Computed values

Task: estimate the ωB97M-V//ωB97X-D3(BJ) result for the gas-phase ion-pair formation e⁻ + AcOtBu → OtBu⁻ + CH3CO⁺ + e⁻ (parent molecule: tert-butyl acetate) (remark: not checked against measurements).
Answer: thermochemical threshold energy at 0 K 9.33 eV

Q: What does r²SCAN-D4//ωB97X-D3(BJ) give for dissociative electron capture by gaseous GaHBr2 to give GaHBr + Br⁻ (remark: not checked against measurements)?
A: The thermochemical threshold energy at 0 K is 0.38 eV.

Task: estimate the B2GP-PLYP-D3(BJ)//ωB97X-D3(BJ) result for the gas-phase dissociative ionization e⁻ + SiMe2F → SiMe2⁺ + F + 2 e⁻ (remark: not checked against measurements).
Answer: thermochemical threshold energy at 0 K 13.19 eV

Q: What does PBE0-D3(BJ)//ωB97X-D3(BJ) give for the gas-phase dissociative ionization e⁻ + Ga(tBu)2 → Ga(tBu)⁺ + tBu + 2 e⁻ (remark: not checked against measurements)?
A: The thermochemical threshold energy at 0 K is 7.61 eV.

Q: What does r²SCAN-D4//ωB97X-D3(BJ) give for the gas-phase ion-pair formation e⁻ + RuMeF3 → RuF3⁻ + CH3⁺ + e⁻ (remark: not checked against measurements; a ground state's spin is unsure)?
A: The thermochemical threshold energy at 0 K is 9.62 eV.

Task: estimate the r²SCAN-D4//ωB97X-D3(BJ) result for the gas-phase ion-pair formation e⁻ + InH2(iPr) → InH2⁻ + iPr⁺ + e⁻ (remark: not checked against measurements).
Answer: thermochemical threshold energy at 0 K 8.10 eV

Task: estimate the PBE0-D3(BJ)//ωB97X-D3(BJ) result for the gas-phase electron-impact dissociative ionization SiHBr + e⁻ → H⁺ + SiBr + 2e⁻ (remark: not checked against measurements).
Answer: thermochemical threshold energy at 0 K 16.56 eV

Q: What does PBE0-D3(BJ)//ωB97X-D3(BJ) give for the gas-phase ion-pair formation e⁻ + SiCl2(NHMe2) → SiCl2⁻ + HNMe2⁺ + e⁻ (remark: not checked against measurements)?
A: The thermochemical threshold energy at 0 K is 7.99 eV.

Task: estimate the CCSD(T)//ωB97X-D3(BJ) result for the dissociative attachment of a free electron to MoOBr (gas phase, products MoO⁻ and Br) (remark: not checked against measurements; some of this molecule's thresholds have a large triples correction; a ground state's spin is unsure).
Answer: thermochemical threshold energy at 0 K 2.89 eV

Task: estimate the B2GP-PLYP-D3(BJ)//ωB97X-D3(BJ) result for the dipolar dissociation (DD) channel e⁻ + WO2Br → Br⁻ + [WO2]⁺ + e⁻ (gas phase) (remark: not checked against measurements).
Answer: thermochemical threshold energy at 0 K 9.66 eV

Q: What does PBE0-D3(BJ)//ωB97X-D3(BJ) give for electron-impact polar dissociation of Ni(OH) gas to OH⁻ + Ni⁺ (remark: not checked against measurements; the double hybrid and the other functionals disagree)?
A: The thermochemical threshold energy at 0 K is 9.48 eV.

Task: estimate the r²SCAN-D4//ωB97X-D3(BJ) result for dissociative electron capture by gaseous Co(CO)2 to form the Co(CO)⁻ anion and neutral CO (remark: not checked against measurements; the double hybrid and the other functionals disagree).
Answer: thermochemical threshold energy at 0 K 1.05 eV